Simulation summary

DFT (r2SCAN) predicts that orthorhombic CuSc6S4 (Cmcm) has a formation enthalpy of -1.60 eV per atom.

DFT (r2SCAN) predicts that Sc6SnAs3P2 (C2/m) has a formation enthalpy of -1.40 eV per atom.

DFT (r2SCAN) gives orthorhombic K2ZrH6 (Ama2) a formation enthalpy of -0.42 eV per atom.

DFT (r2SCAN) predicts that hexagonal BaPtAl9 (P6_3/mmc) has a formation enthalpy of -0.39 eV per atom.

DFT (r2SCAN) predicts that rhombohedral Ba2LaIr3O12 (R-3m) has a formation enthalpy of -1.76 eV per atom.

DFT (r2SCAN) predicts that orthorhombic Sr2RhAu (Amm2) has a formation enthalpy of -0.49 eV per atom.

DFT (r2SCAN) gives orthorhombic Ta4Mo3Pt (Pmmm) a formation enthalpy of -0.33 eV per atom.

r2SCAN+U gives monoclinic Li3Mn(PO4)2 (C2/c) a formation enthalpy of -2.50 eV per atom.